DFT results

According to evGW0@r2SCAN, ordered Sn0.25Si0.75 in #115 (+3% uniaxial deformation along [100], cell otherwise fixed) has a computed direct band gap of 0.744 eV.
According to DFT-PBEsol, TaCoPtZn intermetallic in #119 has an E_form of -0.42 eV/atom.
At the r2SCAN-L level, AuAgCl6 (gold silver chloride) in #149 shows an E_form of -0.32 eV/atom.
According to PET-OMat-S (machine-learned potential), IrPtRu2Ni4Si4 in I4mm has an E_form of -0.49 eV/atom.